| Compound | Case | Functional | Total intrinsic atomic orbital charge on the outer waters [e] |
|---|---|---|---|
| [Sr(C2O4)(OH)(H2O)5]⁻ in aqueous solution | dodecahedral, singlet, ligand bound by 2 carboxyl O; ligand, in any protonation state: oxalate | ωB97M-V/SMD//B3LYP-D4 with 12 explicit outer waters | -0.27 |
| [In(C3H2O4)3]³⁻ dissolved in water | octahedral, singlet, ligand bound by 6 carboxyl O; ligand, in any protonation state: malonate | ωB97M-V/SMD//B3LYP-D4 with 12 explicit outer waters | -0.75 |
| [Sc(C6H5O7)(H2O)4] dissolved in water | pentagonal bipyramidal, singlet, ligand bound by 1 alcohol O and 2 carboxyl O, protonated at carboxyl O; ligand, in any protonation state: citrate | ωB97M-V/SMD//B3LYP-D4 with 12 explicit outer waters | 0.18 |
| aqueous species Hf(C3H4O3)(H2O)6²⁺ | dodecahedral, singlet, ligand bound by 1 alcohol O and 1 carboxyl O; ligand, in any protonation state: L-lactate | ωB97M-V/SMD//B3LYP-D4 with 12 explicit outer waters | 0.69 |
| [MoO2(C6H4O2)2]²⁻(aq) | octahedral, singlet, ligand bound by 4 phenolic O; ligand, in any protonation state: catecholate | ωB97M-V/SMD//B3LYP-D4 with 12 explicit outer waters | -0.43 |
| [VF5(OH)]²⁻(aq) | oct., spin mult. 2 | ωB97M-V/SMD//B3LYP-D4 with 12 explicit outer waters | -0.35 |
| [InI2(H2O)4]+ (solvent: water) | singlet with an octahedral ligand arrangement | ωB97M-V/SMD//B3LYP-D4 with 12 explicit outer waters | 0.55 |
| aqueous [Sn(C3H4N2)2(H2O)2]²⁺ | seesaw, singlet, ligand bound by 2 ring N, protonated at ring N ×2; ligand, in any protonation state: imidazole | ωB97M-V/SMD//B3LYP-D4 with 12 explicit outer waters | 0.38 |